Computed values

HfO2 (Pca21), Sr on Hf's site next to Ta on Hf's site, charge 0, spin 1/2, about C1 symmetry, nucleus: Hf with 7 O at 2.01 to 2.31 Å, 2.08 Å from the atom with the most spin
functional: DFT-HSE06
remark: this charge is never the stable one; the electron may be partly the host's own; the isotropic part lacks core polarization
¹⁷⁷Hf HFC principal value A_ii (lowest in magnitude): -23.8 MHz
hafnium-177 hyperfine interaction tensor eigenvalue with the middle absolute value: -24.6 MHz
largest-magnitude principal value of the ¹⁷⁷Hf hyperfine tensor: -27.1 MHz

zircon-type hafnium orthosilicate, B-N pair (B_{Si}–N_{O}), charge +3, spin 1/2, about C1 symmetry, nucleus: Hf with 8 O at 2.00 to 2.43 Å, 3.32 Å from the atom with the most spin
functional: DFT-HSE06
remark: the isotropic part lacks core polarization
¹⁷⁷Hf HFC principal value A_ii (lowest in magnitude): 17.0 MHz
hafnium-177 hyperfine interaction tensor eigenvalue with the middle absolute value: 17.3 MHz
largest-magnitude principal value of the ¹⁷⁷Hf hyperfine tensor: 25.3 MHz